First-principles data

Q: What does r²SCAN+rVV10 give for Mn2TiSe3 [Pm]?
A: The highest spin moment in any atom-centred sphere is 4.25 Bohr magnetons.

Q: What does r2SCAN give for PuAg2O4 [No. 10]?
A: The electron band mass is 6.90 m₀.

Task: estimate the r2SCAN result for Ir3Mn2La [No. 191].
Answer: unscreened Drude ħω_p 4.18 eV, lowest of the three principal unscreened plasma energies 3.69 eV, lowest plasmon frequency 10.12 eV, −Re(ε)/Im(ε) at a wavelength of 633 nm 0.24, solar absorptance of an opaque sample 37 % and visible light transmittance of a 10 nm film 19 %

Task: estimate the r2SCAN result for Al3Ni2Nd [No. 191].
Answer: wavelength at the reflectance minimum 660 nm and R at the reflectance dip 44 %

Q: What does r2SCAN give for Ba2Ag4Zn3In [P-4m2]?
A: The Ba 5p orbital occupancy per atom is 6.0, the Ba 5p-band center vs. E_F (occupied states) is -13.88 eV, the Ag 4d orbital occupancy per atom is 9.9, the Ag 4d-band center vs. E_F (occupied states) is -5.05 eV, the Zn 3d orbital occupancy per atom is 10 and the Zn 3d-band center vs. E_F (occupied states) is -7.44 eV.

Task: estimate the r2SCAN result for the 193Ir Mössbauer spectrum of IrRu3O8 [No. 71].
Answer: Ir Mössbauer isomer shift with respect to iridium metal -0.70 mm/s

Task: estimate the r2SCAN result for InLaB12 [No. 225].
Answer: shortest B–B bond length 1.71 Å, shortest In–B bond length 3.09 Å and shortest La–B bond length 3.09 Å

Q: What does HSE06 give for C14H12N6S2 [P-1]?
A: The theoretical smallest valence-to-conduction band separation at the same k-point is 3.24 eV and the theoretical band gap including spin-orbit coupling is 3.22 eV.

Q: What does r2SCAN give for RhP3O9 [No. 2]?
A: The shear modulus G is 32.6 GPa, the Young's modulus of elasticity is 69.5 GPa, the Poisson ratio is 0.07, the ρ_calc is 3.13 g cm⁻³, the bulk modulus B is 23.2 GPa and the universal anisotropy index A^U is 2.3.

Task: estimate the HSE06 result for BaSb2S4 [No. 9].
Answer: theoretical energy band gap 2.45 eV

Q: What does r²SCAN+U shifted to the HSE06 gap give for LiZnVF6 [P321]?
A: The static index of refraction (electronic only) is 1.53, the high-frequency dielectric constant ε_∞ is 2.34, the index of refraction at 589 nm is 1.54, the zero-frequency electronic birefringence Δn(0) is 0.008, the birefringence Δn at 589 nm is 0.007 and the Abbe coefficient is 67.

Task: estimate the r2SCAN result for LaYCo2 [Amm2].
Answer: V/N 23.0 Å³/atom

Q: What does r2SCAN give for Rh4La2Sb3Te [No. 115]?
A: The avg. Bader vol. (La) is 22.6 Å3, the avg. Bader vol. (Rh) is 20.8 Å3, the avg. Bader vol. (Sb) is 22.8 Å3 and the avg. Bader vol. (Te) is 23.1 Å3.

Q: What does r2SCAN give for TiPbSr2O6 [No. 14]?
A: The electric field gradient V_zz at Sr is -4.41 ×10²¹ V/m², the quadrupole asymmetry parameter for strontium is 0.60, the magnitude of the Sr quadrupole coupling constant is 32.5 MHz, the Sr NQR frequency ν_NQR (highest line) is 5.26 MHz, the electric field gradient V_zz at Pb is 2.04 ×10²¹ V/m² and the quadrupole asymmetry parameter for lead is 0.41.

Q: What does r2SCAN give for Sr3AlSbO7 [I4mm]?
A: The electron band mass is 0.59 m₀.

Task: estimate the r2SCAN result for ZnAu5Ag4 [No. 123].
Answer: electric field gradient V_zz at Zn -1.50 ×10²¹ V/m², quadrupole asymmetry parameter for zinc 0.00, magnitude of the Zn quadrupole coupling constant 4.41 MHz and Zn NQR frequency ν_NQR (highest line) 1.32 MHz